{"compound": "amorphous InGaZnO4", "system": "Ga atom (bonded to 4 O; 3.22 Å from the defect) at an O vacancy holding one H (charge -1; as H on metal; the missing O was bonded to 1 Ga and 2 Zn; nearest metals Ga at 1.7 Å, Zn at 1.9 Å, Zn at 2.1 Å, Ga at 3.2 Å and Ga at 3.6 Å)", "method": "r²SCAN", "remark": "not checked against measurements; a learned potential made the glass; it may ionize in a larger cell; metals trap two of the electrons, and in HSE06 such forms are almost never as stable as charge +1; without the cell's charged background, about 0.2 eV higher per unit of positive charge; with the core hole its sign may differ", "initial-state Ga 1s binding-energy shift (relative to its element's mean in the defect-free film) [eV]": 0.16, "initial-state Ga 1s binding-energy shift (relative to the same atom without the defect) [eV]": -0.08}
{"compound": "amorphous multicomponent oxide with In, Ga and Zn cations in a mole ratio of 3:2:1", "system": "Ga atom (bonded to 4 O; 3.80 Å from the defect) at an O vacancy holding one H (charge +1; as H on metal; the missing O was bonded to 2 In, 1 Ga and 1 Zn; nearest metals Ga at 1.9 Å, Zn at 2.5 Å, In at 2.7 Å, In at 3.1 Å and In at 3.6 Å)", "method": "r²SCAN", "remark": "not checked against measurements; a learned potential made the glass; without the cell's charged background, about 0.2 eV higher per unit of positive charge; with the core hole its sign may differ", "initial-state Ga 1s binding-energy shift (relative to its element's mean in the defect-free film) [eV]": -0.01, "initial-state Ga 1s binding-energy shift (relative to the same atom without the defect) [eV]": 0.10}